First-principles data

Experiment gives CdGa2Se4 (I-4) a band gap of 2.43 eV (defect chalcopyrite, 298 K).
Q: What does HSE06@PBE give for defect chalcopyrite cadmium selenogallate in No. 82?
A: The computed VBM–CBM gap is 2.26 eV.

Q: What does r2SCAN+D3(BJ)-ATM give for zinc germanium dinitride in No. 187?
A: The mean density of states in a window of roughly ±0.2 eV centred on E_F is 0.343 states/eV per atom and the Fermi velocity averaged over the Fermi surface is 3.519 10⁵ m/s.

Q: What does PBEsol give for B₂NP in No. 160 (remark: without LO-TO splitting)?
A: The ω_max(Γ) is 985 cm⁻¹.

In the lab, unstrained HfO2 (monoclinic, P21/c) shows a band gap of 6.0 eV (approximate).
Q: What does HSE06@PBE give for monoclinic hafnium dioxide in No. 14 (+2.4% (001) biaxial strain)?
A: The computed VBM–CBM gap is 5.83 eV.